Simulation summary

According to r2SCAN meta-GGA, Cs2Cu2HfSe4 (C222) has a V/N of 28.8 Å³ per atom.
At the r2SCAN meta-GGA level, ScMo2B6 (P6/mmm) shows a V/N of 9.0 Å³ per atom.
At the DFT (PBEsol) level, Hf2Ir2Co2InGa (P-4m2) (P-4m2 order with 33% unlike pairs) shows a V/N of 15.3 Å³ per atom.
According to rVV10, C4H4TlI3N2 (P-1) (-0.75% strain applied along the [010] axis) has a V/N of 20.1 Å³ per atom.